Crystal; Space group; System; Functional; Result
ZnN6; C2; Bi substituting for Zn, 1 in 6; HSE06; "calculated gap between filled and empty levels 1.832 eV; net spin moment of the cell 1 μB; largest spin moment on one atom 0.231 μB"
Sn5Ge6Si5; P1; neutral Sn vacancy (site 1 of 5), 32-atom cell; HSE06; calculated gap between filled and empty levels 0.000 eV
monoclinic MgPb4S4Se; Cm, No. 8; I_S center (site 4 of 4), 1 in 12; SG4; calculated gap between filled and empty levels 0.000 eV
orthorhombic ordered CdS0.5Se0.5; Pmm2, No. 25; Bi_S center (site 2 of 2), 1 in 6; r2SCAN; calculated gap between filled and empty levels 0.000 eV